Calculations on Mn21Au2C6 (space group R3m) (closely spaced impurity pair) with PBEsol (remark: doubtful) yield a lattice constant a of 7.403 Å, a lattice constant c of 17.89 Å and a shortest distance between the two Au atoms of 2.563 Å.
With PBEsol, we obtain for a film with its surfaces parallel to the (111) planes of WMo (~7 Å thick) a work function of 4.3 eV.
Calculations on the (1 0 0) facet of GaAlSb2 (space group Pca2_1) (thickness t = 15.0 Å) with MVS yield an ionization energy of 5.1 eV.
Calculations on selenium on the sulfur site in NbS (space group P-6m2) (12.5% Se substitution) with r2SCAN+SOC (remark: doubtful: the cells may differ in a second way, such as a distortion that only some of them made, so their differences needn't come from the stated change) yield a density of states within about 0.4 eV of the Fermi level of 0.564 states/eV per atom.
Calculations on W3Se4STe (space group P1) with HSE06+D3 yield a mean distance from Se to its 3 nearest neighbours of 2.519 Å.
Experiment gives CaI2 (P-3m1) a band gap of 6.0 eV. Calculations on CaI2 (space group R-3m) with r2SCAN yield a calculated widest gap near the Fermi level of 3.905 eV and a calculated gap between filled and empty levels of 3.905 eV.
Calculations on WRh3 (space group I4/mmm) with MACE-MPA-0 (machine-learned potential) yield a shear modulus (Hill average) of 162.4 GPa, a Young's modulus (Hill average) of 414.8 GPa, an elastic constant C11 of 468.2 GPa, an elastic constant C12 of 238.0 GPa, an elastic constant C13 of 222.3 GPa and an elastic constant C33 of 489.5 GPa.
Calculations on Ga2AlBN4 (space group P-42m) with HISS+SOC yield a calculated widest gap near the Fermi level of 5.164 eV and a calculated gap between filled and empty levels of 5.164 eV.